Relaxed structures from a DFT study of interstitial C near the interface of Al2O3 on 4H-SiC(0001)

They can include metastable forms and reference structures, such as a clean host or a free molecule. Learned potentials proposed many of the starting structures, and made any amorphous part.

A periodic cell (Al50C76H4O81Si75, charge +1, net moment 1 μB), relaxed in r2SCAN:
286
Lattice="11.0974 0 0 -0.4268 11.0892 0 0.2194 0.2714 24.2736" pbc="T T T"
C 8.169 0.753 0.145
C 0.458 8.182 0.144
C 10.326 3.06 0.212
C 7.311 3.701 0.238
C 4.281 4.41 0.162
C 6.482 6.625 0.189
C 5.597 9.575 0.229
C 0.018 0.091 0.303
C 5.173 1.467 0.297
C 2.216 2.298 0.349
C 3.456 7.488 0.303
C 8.681 8.878 0.271
C 1.291 5.211 0.367
C 9.459 5.946 0.416
C 2.632 10.35 0.482
Si 4.749 6.151 0.749
Si 6.484 0.22 0.803
Si 8.608 2.475 0.788
Si 5.599 3.221 0.823
Si 1.717 6.986 0.839
Si 6.899 8.359 0.795
Si 0.871 9.879 0.827
Si 3.485 1.004 0.933
Si 0.457 1.82 0.873
Si 7.727 5.412 0.878
Si 8.987 10.649 0.887
Si 2.638 4.014 0.979
Si 10.703 4.706 1.039
Si 9.925 7.665 0.954
Si 3.958 9.147 0.98
C 6.46 0.254 2.736
C 8.6 2.474 2.731
C 5.595 3.219 2.741
C 4.737 6.181 2.7
C 6.906 8.387 2.723
C 3.468 1.018 2.812
C 0.487 1.765 2.778
C 2.615 3.983 2.833
C 7.727 5.427 2.775
C 1.753 6.934 2.755
C 9.889 7.663 2.821
C 3.908 9.151 2.843
C 0.892 9.888 2.757
C 9.001 10.619 2.781
C 10.716 4.699 2.875
Si 1.752 0.516 3.396
Si 9.865 1.255 3.39
Si 6.889 1.981 3.355
Si 3.906 2.741 3.414
Si 0.91 3.466 3.44
Si 8.993 4.187 3.41
Si 6.011 4.945 3.363
Si 3.045 5.716 3.389
Si 0.064 6.435 3.43
Si 8.162 7.156 3.381
Si 5.195 7.891 3.373
Si 2.179 8.657 3.395
Si 10.29 9.4 3.399
Si 7.302 10.114 3.38
Si 4.339 10.874 3.417
C 1.755 0.504 5.304
C 9.867 1.246 5.306
C 6.881 1.98 5.281
C 3.896 2.725 5.311
C 0.913 3.454 5.322
C 9.002 4.19 5.309
C 6.007 4.94 5.271
C 3.037 5.692 5.293
C 0.057 6.42 5.312
C 8.154 7.157 5.279
C 5.18 7.891 5.287
C 2.18 8.64 5.299
C 10.293 9.392 5.292
C 7.301 10.11 5.29
C 4.324 10.863 5.312
Si 6.457 0.257 5.914
Si 3.464 0.998 5.919
Si 0.477 1.731 5.926
Si 8.579 2.467 5.919
Si 5.605 3.216 5.903
Si 2.619 3.96 5.916
Si 10.724 4.684 5.9
Si 7.713 5.43 5.88
Si 4.741 6.173 5.906
Si 1.76 6.915 5.916
Si 9.863 7.664 5.87
Si 6.882 8.389 5.909
Si 3.896 9.129 5.906
Si 0.902 9.867 5.915
Si 9.005 10.605 5.914
C 9.859 7.655 7.736
C 6.452 0.247 7.813
C 3.461 0.989 7.815
C 0.477 1.726 7.833
C 8.578 2.458 7.836
C 5.603 3.212 7.805
C 2.615 3.947 7.816
C 10.726 4.677 7.792
C 7.711 5.428 7.771
C 4.73 6.168 7.806
C 1.755 6.899 7.811
C 6.879 8.386 7.814
C 3.889 9.123 7.812
C 0.9 9.846 7.814
C 9.004 10.589 7.823
Si 9.434 5.941 8.3
Si 5.175 1.483 8.427
Si 2.195 2.222 8.442
Si 10.289 2.961 8.427
Si 7.301 3.713 8.422
Si 4.322 4.439 8.434
Si 1.339 5.175 8.421
Si 6.433 6.664 8.407
Si 3.453 7.403 8.438
Si 0.444 8.105 8.405
Si 8.599 8.844 8.44
Si 5.595 9.613 8.447
Si 2.605 10.352 8.438
Si 10.717 11.076 8.424
Si 8.148 0.72 8.455
C 9.468 6.047 10.137
C 5.178 1.487 10.307
C 4.316 4.43 10.34
C 6.414 6.66 10.304
C 0.294 8.02 10.312
C 10.719 11.065 10.316
C 8.154 0.685 10.384
C 2.201 2.225 10.361
C 10.282 2.984 10.373
C 7.323 3.741 10.362
C 1.338 5.157 10.354
C 3.413 7.401 10.352
C 8.713 8.705 10.384
C 5.603 9.594 10.358
C 2.579 10.332 10.353
C 9.878 7.54 10.731
Si 10.697 4.757 10.799
Si 7.755 5.521 10.82
Si 0.493 1.704 10.905
Si 8.564 2.45 10.91
Si 4.718 6.162 10.937
Si 0.844 9.772 10.887
Si 9.044 10.524 10.948
Si 6.409 0.232 10.995
Si 3.478 0.993 10.962
Si 5.6 3.208 10.956
Si 2.624 3.943 10.964
Si 1.704 6.884 10.962
Si 6.884 8.348 10.979
Si 3.872 9.109 10.97
H 0.52 1.628 12.376
O 8.128 5.933 12.446
H 4.714 6.154 12.432
Si 9.602 6.733 12.393
O 10.442 5.201 12.468
O 0.823 9.566 12.54
O 6.194 0.28 12.621
O 3.617 1.087 12.632
O 8.497 2.482 12.576
O 5.587 3.151 12.616
O 2.728 3.99 12.645
O 1.776 6.87 12.636
O 6.771 8.331 12.589
O 3.719 9.217 12.632
O 9.156 10.636 12.61
O 9.483 7.939 13.495
Al 4.273 10.825 13.521
Al 9.612 1.111 13.74
Al 3.855 2.798 13.669
Al 9.35 4.082 13.731
Al 2.097 8.522 13.693
Al 10.436 9.594 13.651
Al 6.853 2.384 13.814
Al 2.597 5.455 13.947
O 10.457 2.73 14.005
Al 7.686 8.08 14
O 11.046 0.161 14.379
O 7.713 3.901 14.501
O 8.022 1.123 14.601
O 5.122 1.917 14.641
O 2.749 10.23 14.598
O 3.919 4.387 14.746
O 2.928 7.135 14.706
O 2.179 1.876 14.771
O 0.537 8.859 14.809
O 1.237 4.669 14.909
Al 0.78 2.921 15.045
O 9.745 5.316 14.976
O 7.849 9.496 14.997
Al 1.232 11.226 14.96
O 5.198 10.461 15.141
O 7.56 6.978 15.366
Al 7.86 5.241 15.742
Al 6.894 10.975 15.683
Al 0.108 5.597 15.967
Al 3.907 9.655 16.127
Al 4.881 1.369 16.303
Al 4.479 4.422 16.43
O 11.007 2.443 16.549
Al 2.897 7.233 16.484
O 0.999 6.964 16.591
Al 7.956 8.576 16.583
Al 0.402 8.694 16.647
O 0.669 10.821 16.63
O 6.291 4.419 16.699
O 6.524 1.419 16.829
O 4.587 8.065 16.818
O 2.359 8.95 16.856
O 9.681 8.597 17.1
O 3.541 11.15 17.06
O 4.157 2.799 17.171
O 3.273 5.583 17.219
O 7.316 10.174 17.216
O 8.887 5.165 17.259
Al 0.309 1.089 17.644
O 0.344 4.759 17.567
Al 6.895 2.937 17.664
Al 10.031 3.634 17.697
O 7.19 7.547 17.907
Al 1.976 10.522 17.898
O 8.578 2.66 18.052
O 1.95 1.186 18.371
Al 1.884 5.238 18.359
Al 8.555 6.498 18.407
Al 5.369 7.822 18.444
Al 3.353 2.204 18.64
O 0.613 9.042 18.553
O 9.787 11.254 18.564
Al 7.069 10.373 18.927
Al 9.945 9.132 18.969
O 10.686 2.648 19.1
O 5.528 9.564 19.099
O 2.394 3.664 19.152
O 6.209 3.402 19.319
Al 9.211 1.466 19.397
O 9.757 7.296 19.401
O 5.494 6.25 19.495
O 2.593 10.058 19.475
O 7.391 0.915 19.626
O 4.604 1.173 19.566
O 1.601 6.442 19.627
O 3.714 7.853 19.555
Al 1.948 8.316 19.658
O 8.324 9.46 19.731
O 8.223 5.398 19.756
Al 4.213 10.46 19.844
Al 0.963 3.069 20.049
Al 6.568 4.994 19.989
Al 5.995 2.032 20.459
Al 4.396 6.849 20.81
Al 9.385 6.272 20.918
O 1.366 1.668 20.967
O 9.652 1.092 21.147
O 0.605 4.358 21.131
O 10.474 9.665 21.1
Al 1.442 5.997 21.425
Al 0.233 0.333 21.549
O 4.391 2.668 21.537
O 1.733 8.376 21.482
Al 8.569 9.195 21.493
O 3.37 5.591 21.586
O 4.346 10.222 21.6
O 8.205 7.394 21.66
O 7.219 2.297 21.842
O 6.476 5.064 21.801
O 10.884 6.809 21.756
O 5.618 7.789 21.758
Al 2.881 1.583 21.927
O 9.221 4.664 22.045
O 7.206 10.295 22.006
O 1.947 11.041 22.289
Al 8.323 0.879 22.386
Al 0.038 8.46 22.435
Al 2.807 9.542 22.368
Al 6.815 6.746 22.512
Al 5.652 9.469 22.547
Al 7.671 3.903 22.564
Al 3.911 4.14 22.582
Al 10.841 4.237 22.718
O 9.366 9.077 23.14
O 11.015 0.525 23.205
O 2.598 2.843 23.156
O 1.225 5.292 23.208
O 3.677 8.259 23.208
H 5.371 1.73 23.475
H 9.723 6.265 23.602

A periodic cell (Al50C76H4O81Si75, charge +1, net moment 1 μB), relaxed in r2SCAN:
286
Lattice="11.0974 0 0 -0.4268 11.0892 0 0.2194 0.2714 24.2736" pbc="T T T"
C 8.165 0.765 0.119
C 10.31 3.039 0.202
C 7.302 3.714 0.214
C 4.269 4.402 0.166
C 6.472 6.624 0.22
C 3.413 7.468 0.25
C 0.424 8.171 0.198
C 8.663 8.88 0.247
C 5.573 9.597 0.176
C 0.042 0.05 0.286
C 5.16 1.478 0.303
C 2.57 10.438 0.286
C 2.2 2.298 0.363
C 1.274 5.195 0.356
C 9.444 5.942 0.414
Si 4.727 6.15 0.749
Si 6.472 0.232 0.797
Si 8.591 2.484 0.784
Si 5.594 3.231 0.829
Si 1.688 6.973 0.847
Si 6.877 8.367 0.782
Si 8.983 10.647 0.847
Si 0.443 1.799 0.866
Si 7.716 5.414 0.895
Si 3.908 9.165 0.883
Si 0.856 9.858 0.881
Si 3.477 1.033 0.974
Si 2.624 4.015 0.985
Si 10.688 4.699 1.033
Si 9.898 7.661 0.973
C 6.454 0.256 2.717
C 8.586 2.478 2.717
C 5.588 3.223 2.737
C 4.72 6.182 2.688
C 6.89 8.399 2.701
C 9.005 10.625 2.744
C 3.458 1.014 2.818
C 0.476 1.756 2.763
C 2.605 3.978 2.83
C 7.718 5.429 2.778
C 1.736 6.921 2.754
C 9.865 7.664 2.826
C 3.873 9.158 2.758
C 0.897 9.88 2.768
C 10.704 4.693 2.865
Si 5.17 7.902 3.34
Si 1.741 0.512 3.406
Si 9.854 1.258 3.382
Si 6.879 1.985 3.355
Si 3.901 2.743 3.421
Si 0.899 3.461 3.437
Si 8.982 4.188 3.415
Si 6.001 4.95 3.368
Si 3.032 5.712 3.392
Si 0.045 6.433 3.437
Si 8.142 7.162 3.388
Si 2.17 8.644 3.392
Si 10.281 9.399 3.401
Si 7.3 10.12 3.366
Si 4.33 10.864 3.399
C 1.747 0.502 5.3
C 9.857 1.252 5.288
C 6.873 1.982 5.271
C 3.893 2.723 5.306
C 0.908 3.45 5.311
C 8.995 4.194 5.303
C 6.002 4.945 5.268
C 3.031 5.686 5.285
C 0.042 6.422 5.313
C 8.138 7.164 5.276
C 5.16 7.898 5.252
C 2.173 8.634 5.286
C 10.281 9.395 5.285
C 7.295 10.117 5.266
C 4.315 10.855 5.29
Si 6.45 0.256 5.907
Si 3.459 0.993 5.915
Si 0.468 1.729 5.925
Si 8.572 2.472 5.919
Si 5.602 3.22 5.906
Si 2.614 3.956 5.916
Si 10.719 4.681 5.902
Si 7.71 5.437 5.889
Si 4.734 6.179 5.899
Si 1.753 6.908 5.914
Si 9.845 7.67 5.892
Si 6.862 8.397 5.9
Si 3.883 9.126 5.903
Si 0.892 9.861 5.913
Si 8.994 10.614 5.912
C 6.44 0.254 7.801
C 3.456 0.985 7.805
C 0.472 1.719 7.821
C 8.57 2.471 7.826
C 5.605 3.219 7.803
C 2.617 3.94 7.809
C 10.729 4.669 7.781
C 7.718 5.44 7.775
C 4.731 6.171 7.794
C 1.754 6.888 7.797
C 9.838 7.67 7.758
C 6.851 8.398 7.783
C 3.872 9.123 7.799
C 0.889 9.839 7.803
C 8.989 10.608 7.796
Si 9.45 5.942 8.313
Si 5.168 1.489 8.422
Si 2.188 2.216 8.436
Si 10.285 2.951 8.423
Si 7.305 3.732 8.431
Si 4.323 4.444 8.429
Si 1.339 5.164 8.42
Si 6.436 6.684 8.402
Si 3.452 7.399 8.431
Si 0.443 8.093 8.399
Si 5.574 9.621 8.446
Si 2.587 10.349 8.432
Si 10.696 11.066 8.415
Si 8.135 0.735 8.456
Si 8.55 8.884 8.48
C 9.556 5.969 10.146
C 5.157 1.511 10.3
C 4.324 4.44 10.335
C 6.432 6.701 10.293
C 3.444 7.387 10.344
C 0.386 7.96 10.29
C 8.444 8.963 10.305
C 5.511 9.636 10.35
C 2.533 10.331 10.344
C 10.685 11.04 10.3
C 8.108 0.773 10.379
C 2.191 2.214 10.354
C 10.287 2.93 10.36
C 7.332 3.8 10.376
C 1.352 5.125 10.355
Si 10.72 4.67 10.81
Si 7.797 5.594 10.821
C 10.245 7.215 10.816
Si 0.485 1.661 10.893
Si 8.55 2.488 10.908
Si 5.609 3.229 10.944
Si 4.754 6.172 10.927
Si 6.833 8.434 10.95
Si 3.827 9.116 10.947
Si 0.805 9.74 10.87
Si 8.962 10.57 10.912
Si 6.383 0.258 10.977
Si 3.463 0.989 10.952
Si 2.637 3.927 10.956
Si 1.756 6.846 10.95
H 0.522 1.595 12.367
H 4.744 6.149 12.424
Si 9.742 6.651 12.417
O 10.399 5 12.496
O 8.172 6.03 12.454
O 0.802 9.533 12.528
O 6.182 0.304 12.617
O 3.617 1.087 12.63
O 8.497 2.497 12.588
O 5.589 3.148 12.615
O 2.748 3.972 12.645
O 1.806 6.829 12.636
O 6.707 8.362 12.57
O 3.675 9.208 12.616
O 9.139 10.655 12.583
O 9.562 7.887 13.482
Al 4.25 10.802 13.486
Al 3.922 2.81 13.633
Al 10.409 9.565 13.622
Al 9.617 1.066 13.718
Al 9.356 3.991 13.733
Al 2.093 8.511 13.672
Al 6.859 2.342 13.799
Al 2.596 5.442 13.934
Al 7.737 7.931 13.852
O 10.455 2.653 14.047
O 10.582 11.197 14.393
O 7.717 3.854 14.531
O 8.011 1.061 14.582
O 2.749 10.214 14.599
O 5.154 1.904 14.651
O 3.944 4.4 14.736
O 2.915 7.127 14.722
O 2.144 1.813 14.809
O 0.547 8.888 14.816
O 1.253 4.636 14.94
O 7.944 9.379 14.864
O 9.762 5.254 14.981
Al 1.194 11.172 14.951
Al 0.78 2.882 15.063
O 5.21 10.361 15.068
O 7.601 6.931 15.314
Al 6.932 10.759 15.444
Al 7.917 5.209 15.732
Al 0.115 5.554 15.996
Al 3.891 9.647 16.088
Al 4.928 1.423 16.331
Al 4.483 4.451 16.42
Al 2.846 7.218 16.491
Al 8.012 8.492 16.46
O 10.98 2.451 16.585
O 0.964 6.962 16.595
Al 0.388 8.696 16.648
O 6.301 4.492 16.75
O 0.637 10.825 16.651
O 4.552 8.034 16.866
O 2.342 8.953 16.854
O 6.509 1.527 16.972
O 3.567 11.163 17.015
O 4.114 2.839 17.134
O 9.677 8.576 17.096
O 7.255 10.085 17.065
O 8.966 5.154 17.265
O 3.266 5.586 17.254
O 0.396 4.749 17.638
Al 0.279 1.089 17.677
Al 6.905 3.035 17.74
Al 10.098 3.621 17.761
O 7.258 7.46 17.808
Al 1.99 10.548 17.839
O 8.591 2.767 18.219
Al 5.586 7.817 18.307
O 1.946 1.202 18.379
Al 1.928 5.207 18.436
Al 8.635 6.487 18.389
Al 3.378 2.205 18.599
O 0.562 9.084 18.583
O 9.699 11.245 18.566
Al 7.034 10.403 18.776
Al 9.879 9.186 18.983
O 5.499 9.505 18.992
O 10.79 2.531 19.127
O 2.452 3.624 19.234
Al 9.176 1.49 19.422
O 6.146 3.515 19.374
O 9.796 7.299 19.409
O 2.645 10.07 19.373
O 4.635 1.211 19.492
O 7.381 0.896 19.623
O 5.331 6.487 19.575
O 8.157 9.368 19.619
O 1.692 6.472 19.683
Al 4.26 10.498 19.731
O 8.135 5.501 19.76
Al 1.76 8.457 19.821
Al 6.46 5.156 19.983
Al 1.096 2.837 20.111
Al 5.963 2.074 20.456
O 3.383 8.184 20.575
Al 9.431 6.312 20.92
O 10.194 9.739 20.922
O 1.549 1.364 21.047
O 0.655 4.179 21.148
Al 4.382 6.938 21.133
O 9.65 1.231 21.204
Al 1.487 5.818 21.425
Al 8.512 9.205 21.402
Al 11.17 0.281 21.481
O 1.347 9.091 21.514
O 4.488 10.366 21.484
O 4.437 2.567 21.605
O 3.398 5.481 21.611
O 11.014 6.853 21.723
O 8.264 7.412 21.687
O 7.217 2.369 21.811
O 6.449 5.17 21.804
O 5.723 7.916 21.876
O 9.248 4.703 22.008
O 7.275 10.393 21.965
Al 3.02 1.432 22.128
Al 3.002 9.337 22.053
Al 8.275 0.972 22.381
Al 7.66 3.977 22.531
Al -0.011 8.522 22.536
Al 5.762 9.633 22.49
Al 3.931 4.064 22.61
Al 6.881 6.809 22.572
Al 10.832 4.173 22.713
O 2.716 10.947 23.042
O 0.357 0.301 23.136
O 3.483 7.984 23.083
O 9.36 9.129 23.103
O 2.598 2.806 23.163
O 1.206 5.231 23.2
H 5.359 1.742 23.483
H 9.713 6.259 23.601

A periodic cell (Al50C76H4O81Si75), relaxed in r2SCAN:
286
Lattice="11.0974 0 0 -0.4268 11.0892 0 0.2194 0.2714 24.2736" pbc="T T T"
C 8.168 0.781 0.109
C 10.317 3.067 0.219
C 7.307 3.733 0.203
C 4.271 4.425 0.167
C 6.473 6.642 0.214
C 0.428 8.193 0.195
C 8.667 8.9 0.25
C 5.57 9.614 0.161
C 0.049 0.077 0.28
C 5.165 1.506 0.306
C 3.419 7.501 0.281
C 2.58 10.463 0.277
C 2.202 2.322 0.367
C 1.282 5.225 0.371
C 9.451 5.967 0.417
Si 6.474 0.251 0.79
Si 8.597 2.507 0.783
Si 5.6 3.26 0.833
Si 4.729 6.177 0.761
Si 6.879 8.389 0.776
Si 8.992 10.67 0.844
Si 0.449 1.827 0.876
Si 7.721 5.438 0.893
Si 1.693 7.005 0.864
Si 3.913 9.196 0.897
Si 0.864 9.885 0.872
Si 3.482 1.06 0.973
Si 2.627 4.044 0.991
Si 10.695 4.73 1.048
Si 9.905 7.688 0.979
C 6.463 0.291 2.712
C 8.592 2.516 2.716
C 5.597 3.267 2.738
C 4.727 6.22 2.7
C 6.899 8.434 2.702
C 9.017 10.662 2.743
C 3.466 1.055 2.816
C 0.483 1.798 2.77
C 2.608 4.023 2.837
C 7.725 5.468 2.78
C 1.74 6.964 2.771
C 9.874 7.701 2.834
C 3.883 9.199 2.77
C 0.906 9.919 2.765
C 10.709 4.738 2.878
Si 1.748 0.553 3.407
Si 9.861 1.298 3.385
Si 6.885 2.024 3.354
Si 3.907 2.79 3.419
Si 8.987 4.231 3.425
Si 6.011 4.995 3.381
Si 3.037 5.759 3.41
Si 8.153 7.202 3.401
Si 5.179 7.944 3.35
Si 2.179 8.688 3.406
Si 10.292 9.437 3.41
Si 7.31 10.158 3.367
Si 4.339 10.906 3.401
Si 0.902 3.508 3.454
Si 0.053 6.476 3.459
C 1.755 0.557 5.295
C 9.863 1.303 5.286
C 6.877 2.035 5.264
C 3.9 2.79 5.296
C 0.906 3.513 5.329
C 9 4.249 5.311
C 6.015 5.005 5.282
C 3.036 5.752 5.306
C 0.053 6.478 5.336
C 8.156 7.215 5.298
C 5.176 7.951 5.261
C 2.184 8.691 5.301
C 10.294 9.441 5.297
C 7.309 10.165 5.27
C 4.325 10.909 5.287
Si 6.458 0.309 5.902
Si 3.47 1.062 5.898
Si 0.474 1.783 5.928
Si 8.574 2.527 5.919
Si 5.609 3.28 5.908
Si 2.617 4.02 5.927
Si 10.713 4.747 5.941
Si 7.725 5.493 5.922
Si 4.744 6.238 5.923
Si 9.865 7.717 5.934
Si 6.875 8.447 5.914
Si 3.899 9.18 5.913
Si 0.902 9.92 5.927
Si 9.012 10.668 5.917
Si 1.758 6.976 5.954
C 6.452 0.313 7.787
C 3.474 1.077 7.765
C 0.479 1.783 7.809
C 8.571 2.533 7.808
C 5.614 3.292 7.795
C 2.618 4.021 7.808
C 10.713 4.75 7.82
C 7.736 5.504 7.807
C 4.743 6.243 7.817
C 1.753 6.972 7.849
C 9.869 7.725 7.817
C 6.87 8.453 7.806
C 3.895 9.186 7.808
C 0.909 9.917 7.81
C 9.014 10.67 7.805
Si 8.148 0.801 8.43
Si 5.186 1.564 8.403
Si 2.191 2.293 8.418
Si 10.286 3.014 8.425
Si 4.327 4.513 8.438
Si 8.575 8.947 8.443
Si 2.618 10.451 8.392
Si 7.313 3.794 8.453
Si 1.326 5.234 8.453
Si 9.44 6.006 8.451
Si 6.455 6.726 8.453
Si 3.459 7.467 8.474
Si 0.472 8.205 8.492
Si 5.599 9.686 8.455
Si 10.734 11.14 8.455
C 2.654 10.512 10.235
C 8.137 0.795 10.324
C 5.201 1.589 10.271
C 2.196 2.3 10.316
C 10.275 2.999 10.3
C 4.324 4.511 10.34
C 1.321 5.208 10.343
C 9.456 6.028 10.33
C 6.458 6.724 10.337
C 8.56 8.955 10.323
C 10.762 11.109 10.347
C 7.325 3.817 10.377
C 3.446 7.474 10.402
C 0.476 8.195 10.427
C 5.585 9.692 10.375
Si 3.508 1.115 10.894
Si 0.481 1.771 10.89
Si 8.567 2.516 10.878
Si 5.621 3.292 10.938
Si 2.615 4.006 10.924
Si 10.683 4.733 10.939
Si 3.839 9.252 10.895
Si 9.02 10.665 10.903
Si 6.422 0.34 10.975
Si 7.779 5.563 11.029
Si 4.762 6.242 10.96
Si 1.734 6.906 11.015
Si 9.839 7.757 10.986
Si 6.854 8.445 10.993
Si 1.079 9.908 11.02
H 0.493 1.777 12.367
O 8.454 2.425 12.543
O 10.531 4.645 12.52
H 4.743 6.193 12.452
O 6.246 0.489 12.624
O 3.646 1.24 12.557
O 5.595 3.191 12.614
O 2.757 3.942 12.607
O 6.842 8.297 12.594
C 2.223 9.218 12.584
O 3.682 9.617 12.555
O 9.039 10.721 12.553
O 7.959 5.728 12.667
O 1.68 6.497 12.664
O 9.691 7.955 12.652
O 1.256 10.371 12.71
Al 3.955 2.822 13.538
Al 7.996 7.399 13.572
Al 4.288 11.107 13.614
Al 9.55 1.063 13.738
Al 6.909 2.275 13.671
Al 9.317 4.091 13.658
Al 1.686 7.869 13.83
Al 9.913 9.46 13.792
Al 2.499 5.2 13.939
O 10.281 2.622 14.158
O 10.434 11.098 14.427
O 7.977 1.013 14.614
O 5.05 1.749 14.584
O 7.691 3.73 14.557
Al 1.16 11.109 14.615
O 1.989 1.755 14.739
O 3.895 4.249 14.744
O 0.292 8.627 14.677
O 8.485 8.93 14.656
O 2.893 10.531 14.748
O 2.821 6.835 14.764
O 1.196 4.502 14.999
O 9.713 5.218 15.046
Al 0.649 2.785 15.071
O 5.273 10.385 15.162
O 7.562 6.775 15.252
Al 7.888 5.081 15.718
Al 6.746 11.147 15.806
Al 0.071 5.464 16.003
Al 3.866 9.609 16.026
Al 4.735 1.264 16.263
Al 8.064 8.339 16.27
Al 4.403 4.311 16.426
Al 2.833 7.099 16.509
O 0.612 10.605 16.503
O 0.928 6.878 16.592
Al 0.329 8.615 16.559
O 10.951 2.338 16.653
O 6.196 4.333 16.746
O 2.304 8.841 16.691
O 4.507 7.93 16.826
O 6.403 1.367 16.868
O 7.373 9.991 16.962
O 4.024 2.681 17.116
O 9.665 8.436 17.118
O 3.607 11.005 17.182
O 8.844 5.005 17.312
O 3.221 5.46 17.275
Al 0.244 0.83 17.468
O 0.302 4.679 17.646
Al 6.84 2.909 17.686
O 7.263 7.394 17.732
Al 10.018 3.514 17.768
Al 1.938 10.369 17.78
O 8.517 2.559 18.069
Al 5.596 7.724 18.217
O 1.841 1.009 18.305
Al 1.849 5.103 18.42
Al 8.62 6.417 18.359
O 9.682 11.181 18.522
Al 3.244 2.046 18.57
O 0.569 9.011 18.554
Al 7.084 10.264 18.721
O 5.524 9.412 18.91
Al 9.882 9.045 18.951
O 2.341 3.489 19.186
O 10.584 2.62 19.277
O 6.151 3.42 19.349
O 2.673 9.894 19.299
Al 9.153 1.411 19.387
O 9.807 7.2 19.394
O 4.561 1.162 19.504
O 5.333 6.41 19.518
O 7.347 0.775 19.556
O 8.178 9.262 19.612
Al 4.266 10.441 19.608
O 1.669 6.388 19.658
O 8.117 5.47 19.772
Al 1.743 8.383 19.826
Al 6.456 5.073 19.948
Al 0.978 2.811 20.129
Al 5.91 2.011 20.455
O 3.312 8.055 20.641
Al 9.432 6.265 20.915
O 10.197 9.657 20.924
O 1.525 1.331 21.011
Al 4.412 6.857 21.064
O 9.618 1.096 21.185
O 0.685 4.162 21.196
Al 1.514 5.794 21.42
Al 8.509 9.162 21.404
O 4.485 10.282 21.388
O 1.344 9.128 21.506
Al 10.742 11.3 21.472
O 4.433 2.537 21.611
O 3.416 5.431 21.593
O 11.033 6.842 21.708
O 8.282 7.372 21.711
O 7.213 2.318 21.781
O 6.437 5.119 21.783
O 5.717 7.851 21.838
O 9.254 4.678 22.011
Al 3.01 9.311 22.029
O 7.254 10.334 21.957
Al 2.986 1.423 22.113
Al 8.261 0.915 22.37
Al 7.662 3.936 22.512
Al -0.008 8.511 22.518
Al 5.728 9.579 22.462
Al 3.943 4.041 22.616
Al 6.877 6.765 22.562
Al 10.846 4.194 22.737
O 2.769 10.949 23.026
O 0.397 0.361 23.127
O 3.516 8.035 23.128
O 9.365 9.146 23.106
O 2.596 2.805 23.161
O 1.22 5.261 23.216
H 5.36 1.77 23.486
H 9.721 6.285 23.603
